Calculations on HfZrIrNi in F-43m, no. 216 with PBEsol+DMFT yield a largest long-lived d-shell local moment in the paramagnetic state of 0.094 μB, a largest equal-time local magnetic moment of any d shell of 1.018 μB and a mass enhancement m*/m of 1.120. As measured, CaTiO3 (Pnma) has a band gap of 3.5 eV (perovskite, approximate). With MVS, we obtain for orthorhombic calcium titanium trioxide in Pnma, no. 62 a theoretical largest eigenvalue gap in the neighborhood of the Fermi level of 2.894 eV and a theoretical HOMO-LUMO gap of 2.894 eV. Calculations on a Co atom occupying a Ta lattice site (Co(Ta)) in M'-gadolinium orthotantalate (site fraction 1/4) with HSE06 (remark: doubtful) yield a theoretical largest eigenvalue gap in the neighborhood of the Fermi level of 2.000 eV. With MACE-MPA-0 (machine-learned potential), we obtain for the (110) surface of Sr2OTe in Cmcm (4.1 Å film) a surface energy σ of 0.5 J m⁻². Calculations on a P atom occupying an O lattice site (P(O)) (next to 1 Mo, 1 Ti and 1 V) in V2TiMoO8 in Immm, no. 71 (site fraction 1/24) with HSE06 yield an electronic DOS in a window of about ±0.4 eV centered on the Fermi energy of 0.015 states/eV per atom, a total spin moment ms of the cell of 11 μB and a maximum atom-resolved spin moment of 1.664 μB. With r2SCAN, we obtain for a neutral Y self-interstitial (Y(i)) in Y8CGe3Te4 in R-3m, no. 166 (32-atom host supercell) (remark: doubtful: the moment doesn't fit the electron count, so bands are partly filled on this k-mesh) a total spin moment ms of the cell of 1.222 μB and a maximum atom-resolved spin moment of 0.187 μB. Calculations on C substituting for Ge (site 8 of 8) in Sn3Ge8Si in Cm (1 in 24) with r2SCAN yield a unit-cell parameter a of 15.27 Å, a unit-cell edge length b of 4.100 Å, a unit-cell edge length c of 9.844 Å, a doped-site bond distance d_avg, averaged over the 4 nearest neighbours of 2.181 Å and a ΔV_atom/V_atom of -2.932 %. With HISS, we obtain for the (100) surface of Ti4N3 in I4/mmm (8.4 Å film) (remark: doubtful: it includes the strain energy of another functional's geometry) a surface energy σ of 1.7 J m⁻². With r2SCAN, we obtain for Mo substituting for Sb in Cu3SbSe4 in I-42m (1 in 4) a substitutional energy of -0.2 eV. Calculations on a Hg atom occupying a Na lattice site (Hg(Na)) in juangodoyite Na2CuC2O6 in P21/c, no. 14 (site fraction 1/8) with r2SCAN+rVV10 yield a total spin moment ms of the cell of 3 μB and a maximum atom-resolved spin moment of 0.633 μB. Calculations on neutral N at an interstitial site (N(i)) in MgRhSi2 in Cmcm, no. 63 (32-atom host supercell) with TM yield an electronic DOS in a window of about ±0.4 eV centered on the Fermi energy of 0.264 states/eV per atom. Calculations on HfNbWC3(11-20) surface in P3m1, no. 156 (slab thickness = 7.9 Å) with vdW-DF2 (remark: doubtful: it includes the strain energy of another functional's geometry) yield a surface energy σ of 2.5 J m⁻². Calculations on a Mo atom occupying a Nb lattice site (Mo(Nb)) in tetragonal perovskite potassium metaniobate (site fraction 1/6) with HSE06 (remark: doubtful: it includes the strain energy of another functional's geometry) yield a substitutional energy of 3.8 eV. Calculations on the (110) surface of HfS in I41md (13.1 Å film) with HISS yield a valence band maximum below the vacuum level of 3.0 eV. With HSE06, we obtain for a neutral Li interstitial in Al6PAs3Sb2 in Pm (24-atom cell) a theoretical largest eigenvalue gap in the neighborhood of the Fermi level of 1.440 eV and a theoretical HOMO-LUMO gap of 0.000 eV. With HSE06, we obtain for PtNi4CuAl4 in Amm2, no. 38 an electronic DOS in a window of about ±0.2 eV centered on the Fermi energy of 0.340 states/eV per atom. Calculations on MgZn4Se5 in I-4 with HSE06 yield a unit-cell parameter a of 9.092 Å, a unit-cell edge length c of 5.755 Å, a mass per unit volume of 4.752 g/cm^3, a mean nearest-neighbour distance of 2.480 Å and a shortest interatomic distance of 2.470 Å. Calculations on a Ge atom occupying a Si lattice site (Ge(Si)) in Fe5B2Si in Fmmm, no. 69 (site fraction 1/4) with PBEsol yield a unit-cell parameter a of 7.708 Å, a unit-cell edge length b of 7.711 Å, a unit-cell edge length c of 10.16 Å, a doped-site bond distance d_avg, averaged over the 10 nearest neighbours of 2.408 Å and a ΔV_atom/V_atom of 0.975 %. Calculations on SrAgTeF in P4/nmm with RS-DDH yield a theoretical largest eigenvalue gap in the neighborhood of the Fermi level of 2.469 eV and a theoretical HOMO-LUMO gap of 2.469 eV. Calculations on CdIn2SeTe3 in P1, no. 1 with BEEF-vdW yield a theoretical largest eigenvalue gap in the neighborhood of the Fermi level of 0.918 eV and a theoretical HOMO-LUMO gap of 0.918 eV. Calculations on a S atom occupying an O lattice site (S(O)) (4-fold site) in Ti3O4 in I4/mmm, no. 139 (site fraction 1/20) with PBEsol yield an electronic DOS in a window of about ±0.4 eV centered on the Fermi energy of 0.400 states/eV per atom. Calculations on Pt substituting for Ru in La3Ru in Pnma (1 in 8) with HSE06 yield an electronic DOS in a window of about ±0.4 eV centered on the Fermi energy of 0.899 states/eV per atom. With PBEsol, we obtain for Cr3Fe3GeAs2 in P-62m an electronic DOS in a window of about ±0.2 eV centered on the Fermi energy of 0.873 states/eV per atom, a spin polarization near the Fermi level of 31.93 % and a maximum atom-resolved spin moment of 1.928 μB. With HSE06, we obtain for Mo substituting for Pd in Pd2B in Pnnm (1 in 16) an electronic DOS in a window of about ±0.4 eV centered on the Fermi energy of 0.260 states/eV per atom.